Calculated properties

kesterite Ag2ZnSnTe4 by r2SCAN -> electronic permittivity by r2SCAN 11.21
As3 Sb1 Se6 (P21/m) by r2SCAN -> electronic permittivity by r2SCAN 15.58
Ca1 Ge4 O9 (C2) by r2SCAN -> electronic permittivity by r2SCAN 3.27
Sc1 Se2 (C2/m) by r2SCAN -> electronic permittivity by r2SCAN 8.91
Hg1 Mg2 S3 (Fdd2) by r2SCAN -> electronic permittivity by r2SCAN 4.85
Ag1 Al1 O4 Zn2 (I-42m) by r2SCAN -> electronic permittivity by r2SCAN 4.17
Cd2 P4 Si1 Sn1 (I-4) by r2SCAN -> electronic permittivity by r2SCAN 10.09
Be1 O3 Zn2 (Imm2) by r2SCAN -> electronic permittivity by r2SCAN 3.77
Hf1 O4 Zn2 (C2/m) by r2SCAN -> electronic permittivity by r2SCAN 3.90
In2 Mg5 Se8 (P-3m1) by r2SCAN -> electronic permittivity by r2SCAN 6.10
Al3 In1 N4 (Cm) by r2SCAN -> electronic permittivity by r2SCAN 4.81
Li7 Nb1 O6 (P1) by r2SCAN -> electronic permittivity by r2SCAN 3.41
monoclinic SrBiO3 by r2SCAN -> electronic permittivity by r2SCAN 6.99
Sr4CaO5 (R-3m) by r2SCAN -> electronic permittivity by r2SCAN 3.53
Ba1 Ca2 O9 Si3 (P-1) by r2SCAN -> electronic permittivity by r2SCAN 2.88
K3 Na1 O8 W2 (C2/c) by r2SCAN -> electronic permittivity by r2SCAN 2.60
As3 Sr2 Zn2 (C2/m) by r2SCAN -> electronic permittivity by r2SCAN 11.14
Cu2 Ga2 Se3 Te1 (C2) by r2SCAN -> electronic permittivity by r2SCAN 10.25
Ag1 Ge2 Na5 S7 (C2/c) by r2SCAN -> electronic permittivity by r2SCAN 4.29
Ag1 Al1 Si1 Te4 (I-4) by r2SCAN -> electronic permittivity by r2SCAN 8.69
ScSI (Pmmn) by r2SCAN -> electronic permittivity by r2SCAN 5.78
margarosanite (Ca2PbSi3O9) by r2SCAN -> electronic permittivity by r2SCAN 3.14
Cs2HfF6 (caesium hexafluorohafnate) (P-3m1) by r2SCAN -> electronic permittivity by r2SCAN 2.23
Ga8O5(BO4)(BO3)3 (Cm) by r2SCAN -> electronic permittivity by r2SCAN 3.00
Hf1 O6 Pb2 Ti1 (I4mm) by r2SCAN -> electronic permittivity by r2SCAN 5.98
Ag2 Ge1 O6 Te1 (R3) by r2SCAN -> electronic permittivity by r2SCAN 4.38
LiScSi2O6 pyroxene (C2/c) by r2SCAN -> electronic permittivity by r2SCAN 2.99
Na1 O4 Sc1 Sn1 (Pmc21) by r2SCAN -> electronic permittivity by r2SCAN 3.79
Cd4 S3 Te1 (I-42m) by r2SCAN -> electronic permittivity by r2SCAN 6.08
Bi2 Cl1 Lu1 O4 (P4/mmm) by r2SCAN -> electronic permittivity by r2SCAN 5.10
As1 B1 Ba1 F10 (Pnma) by r2SCAN -> electronic permittivity by r2SCAN 1.91
Ag4 Se4 Si1 (I-4) by r2SCAN -> electronic permittivity by r2SCAN 8.33